DFT (r2SCAN) run on amorphous InGaZnO4 of low density (5.53 g/cm³), O atom (bonded to 2 Ga and 1 Zn; 3.05 Å from the defect) at an O vacancy (charge 0; the missing O was bonded to 2 Ga and 3 Zn; nearest metals Zn at 1.7 Å, Ga at 1.7 Å, Ga at 2.3 Å, Zn at 2.4 Å and Zn at 2.5 Å) (remark: such values missed their lab check; a learned potential made the glass) finished: quadrupole coupling C_Q of ¹⁷O = 4.66 MHz, field-gradient asymmetry η = 0.36
HSE06 on r2SCAN geometries run on amorphous In-Ga oxide (In:Ga = 1:1), O atom (bonded to 1 In and 2 Ga; 3.10 Å from the defect) at interstitial H (charge +1; as a hydroxyl; nearest metals In at 2.7 Å, Ga at 2.7 Å, In at 2.7 Å, Ga at 2.8 Å and In at 2.9 Å) (remark: such values missed their lab check; a learned potential made the glass; includes a lasting rearrangement of the glass) finished: quadrupole coupling C_Q of ¹⁷O = 3.87 MHz